DFT results

rock-salt NbC, (110) single crystal, in-plane transport perpendicular to [1-10], fully diffuse surface scattering (p = 0) | r2SCAN + a Boltzmann size-effect model (remark: not checked against measurements; its bulk resistivity comes from a calculation that missed its lab check) | electrical resistivity at T = 295 K for a square cross-section interconnect line with 5 nm width 33.1 uOhm cm | electrical resistivity at T = 295 K for a square cross-section interconnect line with 10 nm width 28.9 uOhm cm | electrical resistivity at T = 295 K for a square cross-section interconnect line with 20 nm width 26.7 uOhm cm
single gas-phase pair of neutral Li and Xe atoms, lowest-lying electronic state obtained | scalar-relativistic r2SCAN | E_HOMO at R = 0.1 Å -2.40 eV | E_HOMO at R = 0.125 Å -1.99 eV | E_HOMO at R = 0.15 Å -2.33 eV | E_HOMO at R = 0.2 Å -2.31 eV | E_HOMO at R = 0.25 Å -2.32 eV | E_HOMO at R = 0.3 Å -2.34 eV
SiH3 adsorbate on Rh(211) | rev-vdW-DF2 (remark: a bond is so stretched that an adsorbate may be little more than its pieces; some starts fell apart, so it may be short-lived) | shortest adsorbate-to-substrate Si–Rh bond distance 2.30 Å | shortest adsorbate-to-substrate H–Rh bond distance 1.65 Å | Si-H bond length of the adsorbed species 1.49 Å
displacement of 2 H2O from aqueous [Ga(H2O)6]³⁺ by one C2O4²⁻ ion to form [Ga(C2O4)(H2O)4]⁺, ligand, in any protonation state: oxalate | PBE0-D3(BJ)/SMD//B3LYP-D4 with no outer waters (remark: the same calculation in ωB97M-V/SMD missed its lab check; the method's mean absolute error on like measurements is 8.8 log units) | log10 of the complex formation constant at 25 °C 24.3